With a mean-field microkinetic model on r2SCAN+rVV10//rev-vdW-DF2 (worse than guessing on published processes), we obtain for thermal ALD of Ru on Ru(0001) from Ru(C6H6)(chd), then O2, then NH3 (doses: 10 Pa for 2 s then 100 Pa for 10 s then 100 Pa for 10 s, with 5 s purges, chd: 1,3-cyclohexadiene) (remark: this model missed its lab check; depends on steps whose barriers are unknown; the model has no sink for the precursor's carbon, so any that stays limits growth; self-limited growth, with solid RuO2 favoured) a net GPC (Ru, 300 °C) of 15 atoms/nm². Calculations on the etch step CF4(g) → CF3 (on 1 O) + F (on 2 Zn) (CF4 breaking its C-F bond) on pristine (10-10) facet of hexagonal wurtzite ZnO (simulation box with 1.34 nm² in-plane area) with r2SCAN+rVV10 yield a μ_⊥(products adsorbed) − μ_⊥(initial surface) per cell, positive toward the vacuum of -0.25 e Å. Calculations on gaseous EtCOMe⁺ (doublet, cation of: 2-butanone) with ωB97X-D3(BJ) yield a highest Hirshfeld spin population on one CH₃ group of 0.10, a spin population (Hirshfeld) of the CH₂ moiety of 0.13, a Hirshfeld spin population ρ_s of the C center without bonds to H of 0.07 and an O Hirshfeld spin population of 0.67. Calculations on the ligand transfer Cl* + Sn(acac)2 → acac* + SnCl(acac), which hands acac to a top Hf atom (originally bonded to 4 O and 3 Cl) on HfO₂(-111) (monoclinic, chlorinated surface, 9.2 Cl/nm²) (periodic surface cell, 1.31 nm² in area) with ωB97M-V//r2SCAN+rVV10 (remark: r2SCAN+rVV10 missed its lab check on barriers; a lower path may exist; includes the strain of a crowded layer; the saddle may be that of another motion) yield an energy barrier from the adsorbed state of 1.00 eV, an apparent activation barrier relative to the separated reactants of 0.20 eV and an overall barrier including desorption (largest rise from any state to a later one) of 1.02 eV. Calculations on gaseous InPhCl2 (name: dichloro(phenyl)indium) with r2SCAN-D4//ωB97X-D3(BJ) (remark: not checked against measurements) yield a vertical IP of 9.44 eV, an adiabatic ionization energy of 9.23 eV, a vertical electron affinity of 0.63 eV, an adiabatic EA of 1.84 eV and a vertical photodetachment energy of the anion of 2.76 eV. With r2SCAN+rVV10, we obtain for self-diffusion in the molybdenum crystal lattice (remark: the same calculation in r2SCAN missed its lab check) a migration barrier of the Mo vacancy of 1.36 eV. With r2SCAN, we obtain for an In atom (bonded to 4 O and 1 H; to 5 O without the defect; 1.89 Å from the defect) at interstitial H (charge -1; as H on metal; nearest metals Zn at 1.7 Å, In at 1.9 Å, Zn at 2.7 Å, In at 2.9 Å and Ga at 3.3 Å) in glassy InGaZnO₄ (remark: not checked against measurements; a learned potential made the glass; usually not the lowest form at this charge; includes a lasting rearrangement of the glass; without the cell's charged background, about 0.2 eV higher per unit of positive charge; with the core hole its sign may differ) an initial-state In 1s binding energy relative to the average for indium in the defect-free film of 0.14 eV and an In 1s binding energy shift without final-state effects, relative to the same atom in the absence of the defect of 0.01 eV. With transition-state theory on RPBE, we obtain for a single copper adatom on the (0001) surface of cobalt with quarter-monolayer iodine coverage (remark: not checked against measurements; a lower route may have been missed; the added element's arrangement is assumed; the prefactor is assumed, and may be tenfold off) a k_hop per path along the easiest direction (T = 25 °C) of 4.7e+06 s⁻¹, a k_hop per path along the easiest direction (T = 100 °C) of 1e+08 s⁻¹, a k_hop per path along the easiest direction (T = 250 °C) of 3.5e+09 s⁻¹ and a k_hop per path along the easiest direction (T = 400 °C) of 2.7e+10 s⁻¹. With r2SCAN+rVV10, we obtain for the reaction OH* + CF3COOH → O2CCF3* + H2O on amorphous SiO₂ with 4.1 OH/nm² (1.45 nm² of surface per supercell) (remark: one patch of a glass that a learned potential made; the slab has a lower form) a final-state (FS) bond length of the new Si–O bond of 1.67 Å. With BEEF-vdW on rev-vdW-DF2 geometries, we obtain for an ordered monolayer of the phosphonic acid C12H27O3P (R-PO(OH)2 → RPO3* + H2, R = dodecyl) on bare TiN(100) surface (coverage 4.48 molecules nm⁻², 2 per surface cell) (remark: not checked against measurements) a ΔE_rxn per molecule (vs uncoated surface + gas, negative if favourable) of -2.87 eV and a bare-surface work function Φ_0 of 3.14 eV. Calculations on a B-on-Ga substitution paired with a F-on-N substitution in hexagonal GaN (charge state 0, C_3v symmetry) with HSE06 at r2SCAN's lattice yield a d(F–B) at the defect of 1.429 Å. With RPBE, we obtain for a Re-on-Zr substitution in B1 ZrN (remark: not checked against measurements) a principal value of the isotropic elastic dipole tensor, P (positive = expansive) of -6.9 eV.